formula & space group & system & theory & remark & formation energy [eV] \\
\hline
CdFe2O4 & I41/amd, #141 & F_i^{0}, 28-atom cell, from the pure elements & r2SCAN & - & -0.78 \\
Sc3IrGa5 & P31m & neutral Ga vacancy (9-fold site), 27-atom cell, from the pure elements & HSE06 & doubtful: it includes the strain energy of another functional's geometry & 2.09 \\
Sc2GaAl2N5 & Imm2, #44 & Ga_i^{0}, 50-atom cell, from the pure elements & PET-OMat-S (machine-learned potential) & - & 5.35 \\
Fe3CuSb12 & R-3, #148 & Cu_Sb^{0} (next to 1 Cu, 1 Fe and 2 Sb), 32-atom cell, from the pure elements & PET-OMat-S (machine-learned potential) & - & 1.76 \\
Pb3TiSn2O9 & P3m1, #156 & V_Sn^{0} (site 1 of 2), 30-atom cell, from the pure elements & vdW-DF & doubtful: it includes the strain energy of another functional's geometry & 8.69 \\
Zr3Pd3Zn2Al & Amm2, #38 & V_Zn^{0}, 27-atom cell, from the pure elements & PET-OMAD-S (machine-learned potential) & - & 1.86 \\
Sr3Sb2S4Te2 & R-3m, #166 & Te_i^{0}, 33-atom cell, from the pure elements & r2SCAN+D3(BJ) & - & 2.03 \\
Mg3Cd3S4Te2 & Cm, #8 & V_Te^{0} (next to 3 Cd and 1 Mg), 36-atom cell, from the pure elements & MS0 & doubtful: it includes the strain energy of another functional's geometry & 1.74 \\
VRhSb & F-43m & neutral Sb-on-Rh antisite, 24-atom cell, from the pure elements & optPBE-vdW & doubtful: it includes the strain energy of another functional's geometry & 5.37 \\
Hg3Zn2SeTe4 & Imm2, #44 & V_Hg^{0} (site 3 of 3), 30-atom cell, from the pure elements & r2SCAN & - & 1.66 \\
Ga4Al3As7 & Imm2 & neutral Al-on-Ga antisite (site 1 of 4), 28-atom cell, from the pure elements & PET-OMat-S (machine-learned potential) & - & -0.30 \\
La3Y2Sn3 & P63/mcm, #193 & V_Y^{0}, 32-atom cell, from the pure elements & r2SCAN & - & 1.79 \\
LaPt3B & Pm, #6 & B_Pt^{0} (12-fold site), 30-atom cell, from the pure elements & r2SCAN+SOC & doubtful: it includes the strain energy of another functional's geometry & 3.11 \\
KAg2FeV2O8 & P-3 & neutral V-on-Ag antisite, 42-atom cell, from the pure elements & HSE06 & not the ground state; doubtful: it includes the strain energy of another functional's geometry & -3.05 \\
Zr4AlC3 & P63/mmc, #194 & C_i^{0}, 48-atom cell, from the pure elements & LDA & doubtful: it includes the strain energy of another functional's geometry & 0.49 \\
AgZnIn & P3m1, #156 & V_Ag^{0}, 27-atom cell, from the pure elements & HSE06 & doubtful: it includes the strain energy of another functional's geometry & 0.61 \\